Simulation summary

According to WC, the (0001) surface of Mo3TlSe3 [P63/m] (11.2 Å film) (remark: doubtful: it includes the strain energy of another functional's geometry) has a γ_surf of 1.10 J/m2. According to DFT (PBEsol), the (010) surface of PdAuSn8 [C222] (11.7 Å film) (remark: doubtful: it includes the strain energy of another functional's geometry) has a γ_surf of 0.41 J/m2. At the WC level, the (10-10) surface of AuScO2 [P63/mmc] (11.2 Å film) (remark: doubtful: it includes the strain energy of another functional's geometry) shows a γ_surf of 0.91 J/m2. At the PET-OMat-S (machine-learned potential) level, the (001) surface of YP [Fm-3m] (14.0 Å film) shows a γ_surf of 0.72 J/m2. At the DFT (PBEsol) level, a (11-20)-oriented surface of C1 Hf1 N1 Zr1 [R3m] (4.9 Å slab) shows a γ_surf of 3.50 J/m2. At the DFT (PBEsol) level, a (11-20)-oriented surface of C1 Ge1 Si2 [R3m] (5.3 Å slab) shows a γ_surf of 1.29 J/m2. At the WC level, a (010)-oriented surface of In-Sn compound InSn [C2/m] (5.1 Å slab) (remark: doubtful: it includes the strain energy of another functional's geometry) shows a γ_surf of 0.49 J/m2. According to revPBE, a (100)-oriented surface of platinum iridium silicide (PtIrSi2) [Pmn21] (5.3 Å slab) (remark: doubtful: it includes the strain energy of another functional's geometry) has a γ_surf of 1.90 J/m2. According to DFT (PBE), a (010)-oriented surface of Ti-Nb-Mo compound TiNbMo2 [Imm2] (4.4 Å slab) (remark: doubtful: it includes the strain energy of another functional's geometry) has a γ_surf of 2.37 J/m2. According to PW91, a (001)-oriented surface of monoclinic HfO2 [P21/c] (10.5 Å slab) (remark: doubtful: it includes the strain energy of another functional's geometry) has a γ_surf of 1.46 J/m2. According to r2SCAN+rVV10, a (010)-oriented surface of lanthanum tantalum oxide (LaTaO4) [P2/c] (17.0 Å slab) has a γ_surf of 0.90 J/m2. At the DFT (PBE) level, a (110)-oriented surface of Mn-Fe compound MnFe [P4/mmm] (6.9 Å slab) (remark: doubtful: it includes the strain energy of another functional's geometry) shows a γ_surf of 3.40 J/m2. According to DFT (PBEsol), the (100) surface of ThCr2Si2-type BaPd2As2 [I4/mmm] (8.9 Å film) has a γ_surf of 0.76 J/m2. According to PET-OMat-S (machine-learned potential), a (11-20)-oriented surface of C1 Cr1 N1 Zr1 [P3m1] (4.5 Å slab) has a γ_surf of 1.58 J/m2. According to DFT (PBE), a (110)-oriented surface of Mn-Fe-Ni compound MnFeNi2 [Pmmm] (8.3 Å slab) has a γ_surf of 1.84 J/m2. According to r2SCAN+rVV10, a (010)-oriented surface of scandium copper indium oxide (ScCu3In2O6) [C2/m] (9.8 Å slab) has a γ_surf of 1.24 J/m2.